First-principles data

1. α-cristobalite SiO2(101) with 4.9 single silanols per nm², band of the O-H stretch of hydrogen-bonded OH bonded to Si (one mode per cell) at the reacting site after the step O-HfCl3* + NH3 → O-HfCl2(NH2)* + HCl (earlier: HfCl4 binds at O-H and loses Cl as HCl), 1.6 nm² cell: r2SCAN+rVV10 (remark: the product may have lower forms) average length of the stretching bonds 0.995 Å, Cartesian interatomic force constant along the bond 34.1 eV/Å², H···N hydrogen bond distance 1.81 Å
2. bare AlN(10-10), band of the antisymmetric Al-N stretch of N bonded to three Al and Si (mixed with the skeletal bend at Al bonded to four N; one mode per cell) at the reacting site after the step SiMe3(NMe2) → SiMe3* + NMe2*, 0.9 nm² cell: r2SCAN+rVV10 (remark: the product may have lower forms) average length of the stretching bonds 1.930 Å, Cartesian interatomic force constant along the bond 6.6 eV/Å², weight of the assigned motion in the band 31 %
3. hydroxylated α-Al2O3(0001) surface with 15.3 bridging OH groups per nm², band of the O-H stretch of hydrogen-bonded OH bonded to two Al (one mode per cell) at the reacting site after the step O-H* + O-HfCl3* → (O)2HfCl2* + HCl (earlier: HfCl4 binds at O-H and loses Cl as HCl), 1.4 nm² cell: PBEsol (remark: the product may have lower forms) average length of the stretching bonds 0.983 Å
4. clean p(2×2)-reconstructed Si(100) surface with asymmetric dimers, band of the symmetric C-H stretch of CH2 bonded to C and N (the lower in wavenumber of 2 such; one mode per cell) at the reacting site after the step Hf(NEtMe)4 → Hf(NEtMe)3* + NEtMe*, 1.2 nm² cell: r2SCAN+rVV10 (remark: the product may have lower forms) average length of the stretching bonds 1.104 Å, Cartesian interatomic force constant along the bond 26.8 eV/Å²
5. hydroxylated (-111)-oriented monoclinic HfO2 surface with 2.3 × 10¹⁴ terminal and 2.3 × 10¹⁴ bridging OH per cm², band of the antisymmetric Hf-O stretch of O bonded to three Hf (mixed with the antisymmetric Hf-O stretch of O bonded to two Hf; skeletal bend at Hf bonded to seven O; one mode per cell) at the reacting site before the step (O)2HfCl2* + H2O → (O)2HfCl(OH)* + HCl (earlier: HfCl4 binds at O-H and loses Cl as HCl, then the grafted group loses Cl as HCl to another O-H), 1.3 nm² cell: PBEsol average length of the stretching bonds 2.048 Å
6. (0001)-oriented β-Si3N4 with 6.0 NH2 and 6.0 NH surface species per nm², band of the antisymmetric N-H stretch of hydrogen-bonded NH2 bonded to Si (one mode per cell) at the reacting site after the step N-H* + Hf(MeCp)2Me(OMe) → N-Hf(MeCp)2(OMe)* + CH4, 1.5 nm² cell: rev-vdW-DF2 (remark: the product may have lower forms) average length of the stretching bonds 1.020 Å
7. otherwise H-passivated (110) surface of Ge, band of the antisymmetric P-H stretch of PH2 bonded to Ge (one mode per cell) at the reacting site after the step PH3(g) → PH2* + H* (at two bonded surface atoms (bare Ge and bare Ge)), 1.4 nm² cell: PBEsol (remark: the product may have lower forms) average length of the stretching bonds 1.438 Å
8. fluorinated wurtzite ZnO(10-10), with 11.9 F per nm², band of the symmetric Zn-F stretch of F bonded to two Zn (mixed with the skeletal bend at Zn bonded to two F and two O; 4 modes per cell), 1.3 nm² cell: r2SCAN+rVV10 average length of the stretching bonds 1.940 Å, Cartesian interatomic force constant along the bond 7.4 eV/Å², weight of the assigned motion in the band 49 %
9. (11-20)-oriented 4H-SiC with hydrogen surface termination outside the reaction site, band of the Si-H stretch of SiH3 bonded to C (mixed with the Si-H stretch of SiH bonded to three C; the lower in wavenumber of 2 such; 2 modes per cell) at the reacting site after the step SiH4(g) → SiH3* + H* (at two bonded surface atoms (bare Si and bare C)), 1.1 nm² cell: r2SCAN+rVV10 (remark: the product may have lower forms) average length of the stretching bonds 1.489 Å, Cartesian interatomic force constant along the bond 15.9 eV/Å², weight of the assigned motion in the band 73 %
10. clean Si0.5Ge0.5(001)-2×1, band of the Si-Si stretch of SiH bonded to two Cl and Si (mixed with the motion of the slab's own bonds; symmetric Si-Cl stretch of Cl bonded to Si; one mode per cell) at the reacting site after the step SiH2Cl2(g) → SiHCl2* + H* (at the two atoms of one dimer (bare Si and bare Si)), 2.5 nm² cell: r2SCAN+rVV10 (remark: the product may have lower forms) average length of the stretching bonds 2.318 Å, Cartesian interatomic force constant along the bond 9.9 eV/Å², weight of the assigned motion in the band 29 %
11. Ir(111), with a quarter layer of O in fcc hollows (2×2), band of the symmetric Ir-O stretch of O bonded to three Ir (4 modes per cell), 1.0 nm² cell: rev-vdW-DF2 average length of the stretching bonds 2.052 Å
12. clean Ru(0001), band of the C-H stretch of CH2 bonded to C and three Ru (the lower in wavenumber of 2 such; one mode per cell) at the reacting site before the step Et* + H* → C2H6 (earlier: C2H6 dissociates at a bond to H), 1.0 nm² cell: r2SCAN+rVV10 average length of the stretching bonds 1.162 Å, Cartesian interatomic force constant along the bond 15.8 eV/Å²